Computed values

Q: What does a mean-field microkinetic model on optB88-vdW//rev-vdW-DF2 (worse than guessing on published processes) give for thermal Ti(C6H6)2/SiH3Cl ALD of TiSi2 on C54-TiSi2(131) with Si/Ti termination (a < b < c setting) (doses: 10 Pa for 2 s then 100 Pa for 10 s, with 5 s purges) (remark: this model missed its lab check; the model has no sink for the precursor's carbon, so any that stays limits growth; saturation is unsure, as dense layers rebuild the surface; no growth of TiSi2, with solid SiC favoured; that may be false, as this functional puts deposition too far uphill; the lack of growth may be false, as a ligand can't leave in the model)?
A: The net areal density of Si atoms added per cycle at 100 °C is 0.00 atoms/nm² and the net areal density of Ti atoms added per cycle at 100 °C is 0.00 atoms/nm².